Computed values

Calculations on HBr on α-quartz SiO₂(0001) with a surface F density of 9.7 nm⁻² (coverage 0.70 per nm², intact) with r²SCAN+rVV10 yield a sum of the net atomic Bader charges over the adsorbate of 0.03 e and a ΔE_vac on adsorption of 0.02 eV.
Calculations on O₂* → 2 O* on CO-precovered Rh(111) (9.9 CO/nm²) (1.01 nm² cell) with harmonic transition-state theory on optB88-vdW//rev-vdW-DF2 (remark: the same calculation in rev-vdW-DF2 missed its lab check on clean surfaces' barriers) yield a 200 °C forward rate constant, log10(k/s⁻¹) of 11.5, a 300 °C forward rate constant, log10(k/s⁻¹) of 11.7, a 400 °C forward rate constant, log10(k/s⁻¹) of 11.9 and a log10 k_b (s⁻¹ per site, unit coverages) at 300 °C of -8.4.
With rev-vdW-DF2, we obtain for a 5-atom Zn cluster on Si(100)-(2×1):H with one H on each dimer atom (lowest form found, unreacted with the surface) (remark: the same calculation in r2SCAN+rVV10 missed its lab check; another search's cluster is lower in this method) an E_b/n relative to isolated adatoms (positive = attractive) of 0.14 eV, an adatom detachment energy (one atom, final state an isolated adatom) of 0.37 eV, a formation energy per atom with respect to bulk metal of 0.81 eV, a cohesive energy per atom of the adsorbed cluster, including its bonding to the surface, vs. free atoms (positive = bound) of 0.29 eV and a ΔE of fission into supported clusters of size 3 and 2 of 0.32 eV.
With r²SCAN+rVV10, we obtain for wurtzite GaN with Sr on 4.17% of the cation sites and Sn on 4.17% of the cation sites (stress-free, one quasi-random Ga44Sr2Sn2N48 cell, uniform polarization reversal through the layered hexagonal structure) (remark: this method missed its lab check; real films switch at far lower fields) an intrinsic switching field from the maximum slope of the energy path, forward of 39.0 MV/cm and an E_c (intrinsic, max. path slope, backward) of 38.7 MV/cm.